With PBE0-D3(BJ)/SMD//B3LYP-D4, we obtain for the aqueous cleavage of the In-O bond of [In(OH)3-OSi(OH)3]⁻ (a cluster model of a silicate of In) by HF with H3O⁺ (3 more waters included explicitly, 1 mol dm⁻³ etchant with its components already associated, metal first takes up the new ligand) (remark: this method missed its lab check; includes the metal's uptake of water; the metal may hold too few waters; forms with a further bridge, which can be much lower, were left out) a G(reactant complex) − G(separated reactants) at 25 °C of -79.8 kJ mol⁻¹, a ΔG of TS1 for In-F bond formation at 25 °C with respect to the separate reactants of -59.5 kJ mol⁻¹, a Gibbs free energy of the first intermediate (bond intact, new non-water ligand on the metal) relative to the separated reactants at 25 °C of -93.0 kJ mol⁻¹, a free energy at 25 °C of the second activated complex (2 hydrogen transfers) relative to the sum of the individual reactant free energies of -72.7 kJ mol⁻¹, a Gibbs free energy change at 25 °C from the separated reactants to the second intermediate, with the bond intact and a new non-water ligand on the metal center of -74.6 kJ mol⁻¹ and a free energy of the third transition state (In-O bond breaking) with respect to the isolated reactants at 25 °C of -64.7 kJ mol⁻¹. With LC-ωPBE-D3(BJ)/SMD//B3LYP-D4, we obtain for the cleavage of the Ge–Ge bond in the Ge cluster model GeH₂(GeH₃)-GeH₃ by aqueous H₂F₃⁻ (with 3 extra water molecules treated explicitly, 1 mol L⁻¹ etchant, direct pathway involving no adduct) (remark: this method missed its lab check) a G(reactant complex) − G(separated reactants) at 25 °C of 28.5 kJ mol⁻¹, a ΔG‡ relative to separated reactants (Ge-F forming, Ge-Ge breaking, 3 H transfers, 25 °C) of 162.9 kJ mol⁻¹ and a ΔG_PC relative to isolated reactants (T = 25 °C) of 41.7 kJ mol⁻¹. With PBE0-D3(BJ)/SMD//B3LYP-D4, we obtain for the wet-etch step in which HF and H₃O⁺ in water jointly break the Si-O bond of the SiO₂ cluster model SiF₃-OSi(OH)F₂ (associative reaction path, 1 M etchant as a preformed complex, 3 added explicit waters) (remark: this method missed its lab check) a G(reactant complex) − G(separated reactants) at 25 °C of 26.9 kJ mol⁻¹, a ΔG of TS1 for Si-F bond formation at 25 °C with respect to the separate reactants of 43.0 kJ mol⁻¹, a Gibbs free energy at 25 °C of adduct intermediate Int1 referenced to the infinitely separated reactants of 18.7 kJ mol⁻¹, a free energy of the second transition state (formation of the Si–O bond) relative to the isolated reactants at 25 °C of 41.1 kJ mol⁻¹, a G_rel of intermediate 2 (adduct, 25 °C, reference: reactants at infinite separation) of 36.0 kJ mol⁻¹ and a free energy of adduct intermediate IM3 with respect to the isolated reactants at 25 °C of 39.5 kJ mol⁻¹. Calculations on the wet-etch step in which aqueous OH⁻ breaks the Si-H bond of SiGe (modeled as the cluster Si(GeH₃)(SiH₃)₂-H) (3 added explicit waters, c(etchant) = 1 mol/L, along the associative path) with ωB97M-V/C-PCM//B3LYP-D4 (remark: this method missed its lab check) yield a G(reactant complex) − G(separated reactants) at 25 °C of 41.8 kJ mol⁻¹, a ΔG of TS1 for Si-O bond formation at 25 °C with respect to the separate reactants of 44.4 kJ mol⁻¹, a ΔG(INT) vs. separated reactants (adduct, 25 °C) of 11.5 kJ mol⁻¹, a G(TS2) − G(separated reactants) for the Si–H bond-breaking and H-transfer step at 25 °C of 70.1 kJ mol⁻¹ and a ΔG_PC relative to isolated reactants (T = 25 °C) of -55.0 kJ mol⁻¹. Calculations on Si-O hydrolysis aided by F⁻ (aqueous, SiO₂ modeled as the cluster SiF₃-OSi(OH)₃) (3 added explicit waters, c(etchant) = 1 mol/L, along the associative path) with r2SCAN-D4/SMD//B3LYP-D4 (remark: this method missed its lab check) yield a G(reactant complex) − G(separated reactants) at 25 °C of -6.3 kJ mol⁻¹, a Gibbs free energy of the first transition state (Si-O bond formation and 2 H transfers) relative to the separated reactants at 25 °C of 17.9 kJ mol⁻¹, a ΔG(INT) vs. separated reactants (adduct, 25 °C) of -35.2 kJ mol⁻¹ and a ΔG_PC relative to isolated reactants (T = 25 °C) of -26.7 kJ mol⁻¹. With ωB97M-V/C-PCM//B3LYP-D4, we obtain for OH⁻-mediated Si–N bond breaking in the Si(NH₂)₂F-NHSiH₃ cluster model of silicon nitride in water (3 added explicit waters, c(etchant) = 1 mol/L, along the associative path) (remark: this method missed its lab check) a G(reactant complex) − G(separated reactants) at 25 °C of 32.3 kJ mol⁻¹, a ΔG of TS1 for Si-O bond formation at 25 °C with respect to the separate reactants of 50.8 kJ mol⁻¹, a Gibbs free energy at 25 °C of adduct intermediate Int1 referenced to the infinitely separated reactants of -7.4 kJ mol⁻¹, a G_rel of the 2nd TS (H transfer, 25 °C, reference: reactants at infinite separation) of 33.8 kJ mol⁻¹, a G_rel of intermediate 2 (adduct, 25 °C, reference: reactants at infinite separation) of 27.2 kJ mol⁻¹ and a ΔG(TS3, Si–N cleavage + H transfer) vs. separated reactants at 25 °C of 27.0 kJ mol⁻¹. With ωB97M-V/SMD//B3LYP-D4, we obtain for Ge(OH)₂F–OGe(OH)₃ + H2O (aqueous Ge–O cleavage, GeO₂ cluster model) (associative reaction in pure water with 3 more waters included explicitly) (remark: this method missed its lab check) a G(reactant complex) − G(separated reactants) at 25 °C of 4.0 kJ mol⁻¹, a ΔG of TS1 for Ge-O bond formation at 25 °C with respect to the separate reactants of 14.4 kJ mol⁻¹, a Gibbs free energy at 25 °C of adduct intermediate Int1 referenced to the infinitely separated reactants of 1.7 kJ mol⁻¹, a G_rel of intermediate 2 (adduct, 25 °C, reference: reactants at infinite separation) of 6.7 kJ mol⁻¹, a ΔG(separated reactants → H-transfer TS3) at 25 °C of 9.2 kJ mol⁻¹ and a free energy of adduct intermediate IM3 with respect to the isolated reactants at 25 °C of 9.1 kJ mol⁻¹. With ωB97M-V/SMD//B3LYP-D4, we obtain for the aqueous cleavage of the Si-Si bond of Si(SiH3)(CH3)(OH)-SiH3 (a cluster model of silicon with carbon) by HF (3 added explicit waters, c(etchant) = 1 mol/L, along the associative path) (remark: this method missed its lab check) a G(reactant complex) − G(separated reactants) at 25 °C of 20.2 kJ mol⁻¹, a Gibbs free energy of the first transition state (Si-F bond formation and 2 H transfers) relative to the separated reactants at 25 °C of 75.2 kJ mol⁻¹, a ΔG(INT) vs. separated reactants (adduct, 25 °C) of 68.1 kJ mol⁻¹, a TS2 free energy relative to the sum of the isolated reactants (Si-Si breaking, transfer of 2 H, T = 25 °C) of 83.5 kJ mol⁻¹ and a ΔG_PC relative to isolated reactants (T = 25 °C) of -104.5 kJ mol⁻¹.